DFT results

reactant complex of the gas-phase reaction Ru(chd)(CO)2 + SiH(OSiH3)3 → RuH(Si(OSiH3)3)(chd)(CO)2, singlet; second reactant: a molecular model of a hydride; surface modeled: silica; chd: 1,3-cyclohexadiene
functional: ωB97X-D3(BJ)
H–Si distance (bond broken in the reaction): 1.46 angstrom
H-Si Mayer bond order (bond broken by the reaction): 1.00
ruthenium–hydrogen distance for the bond that the reaction forms: 3.44 angstrom
Mayer bond order (MBO) of the Ru–H bond created during the reaction: 0.00
ruthenium–silicon distance for the bond that the reaction forms: 3.29 angstrom
Mayer bond order (MBO) of the Ru–Si bond created during the reaction: 0.04

isolated neutral Fe–Ag diatomic system, lowest state identified, spin-unrestricted SCF
functional: scalar-relativistic r²SCAN
⟨S²⟩ at 2.2 Å: 4.04

a-In–Ga–Zn–O with cation ratio In:Ga:Zn = 4:1:1, In atom (neighbours O at 2.06, 2.06, 2.16 and 2.20 Å; H at 2.05 Å; nearest metal Ga at 3.23 Å; 2.05 Å from the defect) at an O vacancy holding two H (charge 0; as two H on metals; the missing O was bonded to 4 In; nearest metals In at 2.2 Å, In at 2.2 Å, In at 2.2 Å, In at 2.3 Å and In at 3.7 Å)
functional: r2SCAN meta-GGA
remark: not checked against measurements; a learned potential made the glass; includes a lasting rearrangement of the glass; with the core hole its sign may differ
In 1s binding energy shift in the initial-state approximation, relative to the In mean in the pristine film: 0.24 eV
initial-state In 1s core-level binding energy shift relative to the same atom in the defect-free structure: 0.28 eV

(112) CuAl₂ surface [I4/mcm, tetragonal], outer planes as cut: Al/Al/Al2Cu2/Al at depths of 0.0/0.8/1.4/2.1 Å, axes: 6.0 × 6.0 × 4.9 Å
functional: r²SCAN+rVV10//rev-vdW-DF2
remark: not checked against measurements
work function φ: 4.25 eV

reaction Ru(EtCp)(dmpd)* → Ru(cyclo[C(CHCH3)CHCHCHCH])(dmpd)* + H* on Ru(0001) precovered with 0.6 (EtCp) per nm², 1.59 nm² cell, dmpd: 2,4-dimethylpentadienyl
functional: harmonic transition-state theory on rev-vdW-DF2
remark: this method missed its lab check on clean surfaces' barriers; may be too fast, as any rise to the separated fragments isn't counted
log10 k_fwd (s⁻¹) at 200 °C: 10.2
log10 k_fwd (s⁻¹) at 300 °C: 10.7
log10 k_fwd (s⁻¹) at 400 °C: 11.1

clean TiN(100) vs. amorphous Si₃N₄ (4.3 NH₂/nm², 4.3 NH/nm²), initial uptake of RuO4 after the inhibitor acetylacetone (enol) (100 Pa; a layer with a one-molecule gap in each cell wherever it stays), p_precursor = 10 Pa
functional: transition-state theory on optB88-vdW//r²SCAN+rVV10 (no better than guessing on published processes)
remark: r2SCAN+rVV10 missed its lab check on sticking probabilities; first steps on ideal surfaces, not a film's selectivity; one patch of a glass that a learned potential made; the slab has a lower form; this approach missed its lab check on selectivity; uptake on TiN(100) is rough
log₁₀ of the uptake-rate ratio of TiN(100) to Si₃N₄ at 150 °C: 0.6

amorphous ternary oxide containing indium and zinc in a mole ratio of 5 to 1, O atom (bonded to 3 In and 1 Zn; 2.37 Å from the defect) at interstitial H (charge +1; as a hydroxyl; nearest metals In at 2.4 Å, In at 2.5 Å, In at 2.6 Å, In at 2.8 Å and In at 3.3 Å)
functional: r2SCAN meta-GGA
remark: not checked against measurements; a learned potential made the glass; without the cell's charged background, about 0.2 eV higher per unit of positive charge; with the core hole its sign may differ
O 1s binding energy shift in the initial-state approximation, relative to the O mean in the pristine film: 0.21 eV
initial-state O 1s core-level binding energy shift relative to the same atom in the defect-free structure: 0.06 eV

gaseous (1,3-cyclohexadiene)(methylcyclopentadienyl)iridium (Ir(MeCp)(chd)), C atom (bonded to 3 H and C), free gas-phase molecule
functional: PBEsol ΔSCF on r²SCAN+rVV10 geometries
remark: its lab check passed, but lacked some of these elements
binding energy E_b of the carbon 1s level with respect to the vacuum level on a scale anchored to one measured peak: 290.60 eV
C 1s core-level shift with respect to C bound to 4 H atoms in gaseous CH₄: -0.24 eV

1H-MoTe₂ monolayer, free-standing, with one top-side Te point vacancy and one In atom
functional: rev-vdW-DF2 on r²SCAN+rVV10 geometries
remark: the same calculation in r2SCAN+rVV10 missed its lab check
E_b at the lowest-energy site, relative to the free atom (positive = bound): 2.36 eV
transition-state energy for penetration relative to the free atom: 1.13 eV
energy at the global minimum site vs. adatom on the pristine sheet: -1.21 eV
relative energy of the pass-through transition state (zero: adatom on pristine sheet): 2.28 eV

GeCl₄/CoSi₂(111), clean surface, Si-Co-Si trilayer termination, 0.91 intact molecules per nm²
functional: vdW-DF2
remark: not checked against measurements; at best metastable, as a reacted form is lower in r2SCAN+rVV10
adsorption energy E_ads (negative = exothermic): -0.42 eV

BaPt2Cd4 [P42/mnm], r2SCAN structure
functional: r²SCAN with spin–orbit coupling + Boltzmann transport with a constant mean free path
remark: not checked against measurements
orbital contribution to the transverse MR ratio (3-axis avg., B·λ = 100 T·nm): 5.3 %
orbital contribution to the transverse MR ratio (3-axis avg., B·λ = 1000 T·nm): 110 %
longitudinal orbital magnetoresistance Δρ/ρ at Bℓ = 100 T nm, averaged over three axes: 1.0 %
longitudinal orbital magnetoresistance Δρ/ρ at Bℓ = 1000 T nm, averaged over three axes: 18 %

amorphous InGaZnO4 of low density (5.24 g/cm³), O atom (bonded to 1 In, 1 Ga and 1 Zn at 1.83 to 2.21 Å), defect-free, quenched sample 8
functional: r²SCAN with semicore states
remark: such values missed their lab check; a learned potential made the glass
¹⁷O quadrupole coupling C_Q (eQV_zz/h): 4.97 MHz